Within optB86b-vdW, MnPd2Pb in Fm-3m (remark: without LO-TO splitting) is found to have a highest-frequency Γ mode without LO–TO splitting of 159 1/cm. LaNiAl3 in I4mm was studied in PBEsol (remark: without LO-TO splitting), where its highest-frequency Γ mode without LO–TO splitting equals 319 1/cm. hexagonal hafnium diboride (-1% uniaxial strain parallel to [1-100]) was studied in r2SCAN (remark: without LO-TO splitting), where its highest-frequency Γ mode without LO–TO splitting equals 846 1/cm. Within HSE06, BaLaMg2 in P4/mmm (remark: without LO-TO splitting) is found to have a highest-frequency Γ mode without LO–TO splitting of 180 1/cm.